Within rev-vdW-DF2, substitutional Zr at the Al site 2.2 Å below the Al/Ir-terminated IrAl(110) surface is found to have a signed vertical distance of Zr above the clean slab's top atoms of -2.13 Å, a deviation of the zirconium atom from the regular lattice position of 0.12 Å, a distance between Zr and the closest Ir atom of 2.60 Å, a distance between Zr and the closest Al atom of 2.97 Å, a QTAIM charge of Zr of 1.63 e and a greatest distance moved by a host atom of 0.21 Å.